Calculated properties

When thermal ALD of ZrSi2 on ZrSi2(021) with Si termination (lattice axes c < a < b), ZrI4 then Si2H6 (doses: 10 Pa for 2 s then 100 Pa for 10 s, with 5 s purges) is calculated with a mean-field microkinetic model on RPBE//rev-vdW-DF2 (worse than guessing on published processes) (remark: this model missed its lab check; some by-products' volatility is assumed; no growth of ZrSi2; that may be false, as this functional puts deposition too far uphill), the net growth per cycle (GPC) of Si at 400 °C is 0.033 atoms/nm² and the net growth per cycle (GPC) of Zr at 400 °C is 0.032 atoms/nm².
When Ti(C6H6)2/SiH3N(CH3)2 thermal ALD of TiSi2 on Si/Ti-terminated C54-TiSi2(131) (a < b < c axes) (doses: 10 Pa for 2 s then 100 Pa for 10 s, with 5 s purges) is calculated with a mean-field microkinetic model on RPBE//rev-vdW-DF2 (worse than guessing on published processes) (remark: this model missed its lab check; the model has no sink for the precursor's carbon, so any that stays limits growth; saturation is unsure, as dense layers rebuild the surface; no growth of TiSi2; that may be false, as this functional puts deposition too far uphill), the net growth per cycle (GPC) of Si at 200 °C is 0.00 atoms/nm², the net growth per cycle (GPC) of Ti at 200 °C is 0.00 atoms/nm², the net growth per cycle (GPC) of Si at 300 °C is 0.00 atoms/nm², the net growth per cycle (GPC) of Ti at 300 °C is 0.00 atoms/nm², the net growth per cycle (GPC) of Si at 400 °C is 0.00 atoms/nm² and the net growth per cycle (GPC) of Ti at 400 °C is 0.00 atoms/nm².